PBEsol on HSE06 geometries gives Cd replacing Ga paired with interstitial Li in wurtzite GaN (charge +1, spin 1/2, about Cs symmetry, nucleus: Ga with 4 N at 1.94 to 1.95 Å, 3.49 Å from the atom with the most spin) (remark: the isotropic part lacks core polarization) an isotropic ⁶⁹Ga hyperfine coupling a of -16.5 MHz and an axial ⁶⁹Ga hyperfine coupling b (A∥ = a + 2b) of 0.71 MHz.